r2SCAN+rVV10 gives Ga4SnTeSe4 (space group R3m) a formation energy of -0.5 eV per atom.